Calculated properties

alpha-HFeO2, biaxially strained by -0.75% in the (001) plane / DFT (PBE) (remark: not the ground state) / largest O–ligand distance in the first coordination shell 1.997 angstrom / perpendicular strain ε⊥ along the (001) normal 0.175 %
MoReS4 (space group P-3m1), at 2 GPa / DFT-LDA (remark: doubtful) / density of states N(E) averaged over approximately EF ± 0.4 eV 0.444 states/eV per atom
LiLu2ZnIn2 (space group P-6m2) / DFT (PBE) / density of states N(E) averaged over approximately EF ± 0.2 eV 0.766 states/eV per atom
Ga3AlIn2N6 (space group P31m), uniaxial strain ∥ [1-100]: -1.5% / r2SCAN meta-GGA / lattice constant a 5.643 angstrom / unit cell dimension c 5.345 angstrom / mass density 6.134 g/cc / nearest-neighbor distance averaged over all atoms 1.944 angstrom / minimum first-shell distance around Ga 1.937 angstrom / largest Ga–ligand distance in the first coordination shell 2.005 angstrom
WMoO6, sheet, -2.4% uniaxial strain along a shortest lattice vector / PW91 (remark: doubtful) / E_vac − E_CBM 6.83 eV
Mg2SSe (space group P-4m2), +2% (001) biaxial strain, out-of-plane dimension fixed / DFT (PBEsol) (remark: without LO-TO splitting) / highest phonon wavenumber at q = 0 (without LO–TO splitting) 308 cm^-1
RbAgO (space group I4/mmm), I-4 symmetry prior to optimization / DFT (PBE) / relative energy E_rel (reference: I4/mmm structure) 0.00 meV/atom
O3-NaRhO2 (space group R-3m), +3% biaxial strain in the (0001) plane / MACE-MPA-0+D3(BJ) (machine-learned potential) / strain energy per atom 16.35 meV/atom / mean in-plane normal stress in the tension-positive convention 7.777 GPa
TiMo2NbCo8 (space group P3m1) / SevenNet-l3i5 (machine-learned potential) / K0 233 GPa
Ni3Sn2Sb2 (space group Cm), biaxially strained by +1.5% in the (001) plane / DFT (PBEsol) / largest Ni–ligand distance in the first coordination shell 2.856 angstrom / perpendicular strain ε⊥ along the (001) normal -1.325 %
HfZrTiSe6, atomically thin sheet / vdW-DF-cx / ionization potential 5.48 eV
Ti2NBr (space group Pmm2), +1.5% (001) biaxial strain, out-of-plane dimension fixed / DFT (PBE) / nearest-neighbor distance averaged over all atoms 2.312 angstrom / minimum first-shell distance around Br 2.711 angstrom / largest Br–ligand distance in the first coordination shell 3.412 angstrom